| Compound | Space group | experimental value | Method | Shear modulus [GPa] | Elastic modulus (E) [GPa] |
|---|---|---|---|---|---|
| Ba₂Zn₅Ge₃ | P4mm, tetragonal | - | r2SCAN+rVV10 | 38 | 95 |
| Lu₃Sb₅O₁₂ | I4̄3m, cubic | - | r²SCAN | 48 | 120 |
| AuTeSe | P2/c | - | r2SCAN+rVV10 | 25 | 63 |
| Ti₂NbTl | P4/mmm, tetragonal | - | r²SCAN | 51 | 133 |
| bcc Fe | - | shear modulus = 82 GPa (α, 293 K), Young's modulus = 211.4 GPa (293 K, soft iron) | r²SCAN | 67 | 177 |
| Ta₂Pd₉Ag | P4/mmm, tetragonal | - | r²SCAN | 84 | 221 |
| Li2ZnSnTe4 | I-42m | - | r²SCAN | 13 | 34 |
| Tm₂GeO₅ | Pnma, orthorhombic | - | r²SCAN | 86 | 220 |
| Tl₂HfSeS₂ | P2₁/m, monoclinic | - | r2SCAN+rVV10 | 19 | 49 |
| YPdPb | F-43m | - | r²SCAN | 24 | 66 |
| tetragonal NbRu | - | - | r²SCAN | 59 | 164 |
| Cs₂YbCl₄ | I4/mmm, tetragonal | - | r2SCAN+rVV10 | 9 | 25 |
| ilmenite-type TlSbO₃ | - | - | r2SCAN+rVV10 | 26 | 65 |
| CaCd2Se2S | Cmc21 | - | r2SCAN+rVV10 | 9 | 26 |
| TiWAl₆ | P4/mmm, tetragonal | - | r²SCAN | 106 | 253 |
| Ca₆VO₈ | Fm3̄m, cubic | - | r²SCAN | 77 | 189 |
| Hf2Fe3Si | P63/mmc | - | r²SCAN | 113 | 277 |
| CdIn₄Sb₄S | Cm, monoclinic | - | r2SCAN+rVV10 | 21 | 55 |
| LiGa₃As₂Te₂ | P4̄m2, tetragonal | - | r²SCAN | 23 | 60 |
| BaZr(BO3)2 | R-3 | - | r²SCAN | 41 | 108 |
| BaRuP | P4/nmm, tetragonal | - | r2SCAN+rVV10 | 21 | 53 |
| MgRu₂O₆ | P3̄1m, trigonal | - | r²SCAN | 65 | 166 |
| monoclinic InVO₄ | C2/m, monoclinic | - | GGA-PBEsol | 39 | 105 |
| BaThPd2P2 | P-3m1 | - | r²SCAN | 42 | 109 |